Calculations on neutral interstitial Cs in As$_{3}$CsMg$_{2}$Zn$_{2}$ (P$\bar{4}$m2) (32-atom supercell, referenced to the pure elements) with GAM (remark: doubtful: it includes the strain energy of another functional's geometry) yield a defect formation energy of 5.67 eV.
With PBEsol, we obtain for a neutral Ti-on-La antisite defect (site 2 of 3) in La$_{3}$O$_{12}$Ti$_{4}$ (Amm2) (38 atoms per supercell) a density of states within about 0.4 eV of the Fermi level of 0.337 states/eV per atom.
Calculations on the (11-20) surface of GaBNP (P3m1) (7.9 Å film) with HSE12s+SOC yield a calculated band gap of 2.20 eV.
With HISS, we obtain for F$_{6}$Li$_{2}$Pt (P4$_{2}$/mnm) a calculated band gap of 5.97 eV.
With r2SCAN, we obtain for a neutral Cd vacancy (site 3 of 4) in ordered CdS$_{0.5}$Se$_{0.5}$ (Cm) (32-atom supercell, referenced to the pure elements) a defect formation energy of 4.18 eV.
Calculations on a Br-on-I substitution (site 2 of 2) in I$_{3}$InSn (Cmcm) (1 in every 18 substituted) with HSE06 yield a substitution energy of -0.31 eV.
With r2SCAN+D3(BJ), we obtain for an Ir-on-Cd substitution in wurtzite CdS (1 in every 18 substituted) a net spin moment of the cell of 3 μB and a largest spin moment on one atom of 1.584 μB.
With PBEsol, we obtain for a Cu-on-Ni substitution in BNiRh$_{2}$Y (P2/m) (1 in every 6 substituted) a density of states within about 0.4 eV of the Fermi level of 0.287 states/eV per atom.
Calculations on a K$_{2}$Se$_{4}$TlV(001) slab (I$\bar{4}$2m) (7.6 Å thick layer) with PBEsol yield an ionization potential of 5.49 eV.
With HSE06, we obtain for a Cd$_{3}$MgS$_{3}$Se(010) slab (Cm) (10.3 Å thick layer) a mean distance to the nearest neighbour of 2.480 Å, a distance between the film's outermost nuclei of 8.951 Å and a shortest distance between two atoms of 2.377 Å.
Calculations on a neutral Co-on-B antisite defect in B$_{2}$Co$_{5}$Ti$_{3}$ (P4/mbm) (40 atoms per supercell) with r2SCAN yield a density of states within about 0.4 eV of the Fermi level of 0.501 states/eV per atom.
Calculations on the (101) surface of Hf2Au2In (P42/mnm) (10.2 Å film) with r2SCAN yield a density of states within about 0.2 eV of the Fermi level of 0.551 states/eV per atom.
With PBEsol, we obtain for IrTi$_{2}$V (Fm$\bar{3}$m) a net moment of 0.34 μB per atom.
Calculations on an atomically thin sheet of Hf$_{2}$S$_{4}$Se$_{2}$Zr (Cm) (2 ML) with LDA yield an ionization potential of 6.11 eV.
Calculations on a neutral Ga vacancy in Ga$_{2}$MnO$_{8}$Sb (Cmmm) (24-atom supercell, referenced to the pure elements) with r2SCAN+rVV10 yield a defect formation energy of 10.58 eV.
Calculations on a GaYZr$_{2}$(110) slab (Cmcm) (4.2 Å thick layer) with r2SCAN yield a surface energy of 1.59 J/m².
With optB86b-vdW, we obtain for a zincblende PoZn(110) slab (20.0 Å thick layer) (remark: doubtful: it includes the strain energy of another functional's geometry) a surface energy of 0.34 J/m².
Calculations on the (100) surface of Cd2Zn3Se5 (I-4m2) (4.1 Å film) with r2SCAN+D3(BJ)-ATM yield an ionization potential of 5.88 eV.
With r2SCAN, we obtain for Ca2Au3Zn4Al (C222) a density of states within about 0.4 eV of the Fermi level of 0.389 states/eV per atom.
Calculations on an Au-on-Si substitution (site 3 of 3) in 6H-CSi (P6$_{3}$mc) (1 in every 24 substituted) with r2SCAN yield a net spin moment of the cell of 1 μB and a largest spin moment on one atom of 0.185 μB.
Calculations on a Ba-on-Sr substitution in Pd$_{4}$SiSr (Pmma) (1 in every 4 substituted) with r2SCAN yield a density of states within about 0.4 eV of the Fermi level of 0.320 states/eV per atom.
Calculations on a neutral Nb vacancy in K2NbRuO6 (Fm-3m) (40-atom cell) with PBEsol (remark: doubtful) yield a density of states within about 0.4 eV of the Fermi level of 0.352 states/eV per atom.
With rVV10, we obtain for a two-dimensional crystal of Re2SeTe3 (P-1) (1-layer-thick film) a calculated band gap of 0.90 eV.
Calculations on a Pt-on-Ru substitution (site 5 of 5) in IrRu (Cm) (1 in every 15 substituted) with LDA (remark: doubtful: it includes the strain energy of another functional's geometry) yield a substitution energy of 0.38 eV.
With LDA, we obtain for a sheet of In2SSe2 (C2/m) (2 layers) an ionization potential of 6.29 eV.
With optPBE-vdW, we obtain for TaTe$_{8}$Zr$_{3}$ (R$\bar{3}$m) a density of states within about 0.4 eV of the Fermi level of 0.449 states/eV per atom.
With HSE06, we obtain for a neutral Al vacancy (site 2 of 6) in Al3PSb2 (P3m1) (36-atom cell, from the pure elements) (remark: doubtful: it includes the strain energy of another functional's geometry) a defect formation energy of 4.49 eV.
Calculations on a neutral As vacancy in As$_{2}$YbZn$_{2}$ (P$\bar{3}$m1) (30 atoms per supercell) with r2SCAN (remark: doubtful) yield a density of states within about 0.4 eV of the Fermi level of 2.517 states/eV per atom.
Calculations on a BaO$_{3}$(010) slab (Aea2) (3.6 Å thick layer) with r2SCAN yield a surface energy of 0.47 J/m².
With r2SCAN, we obtain for a P-on-Ge substitution (next to 4 Ge) in GeSi$_{2}$ (P$\bar{3}$m1) (1 in every 16 substituted) a lattice constant a of 3.878 Å, a lattice constant c of 19.26 Å, a mean distance from the doped site to its 4 nearest neighbours of 2.412 Å and a change in volume per atom of -0.290 %.
Calculations on MoNi$_{8}$V (P4/m) with SCAN yield a density of states within about 0.4 eV of the Fermi level of 1.176 states/eV per atom.
Calculations on AgAl$_{5}$Ti$_{4}$ (P4/mmm) with HSE06 yield a density of states within about 0.4 eV of the Fermi level of 0.472 states/eV per atom.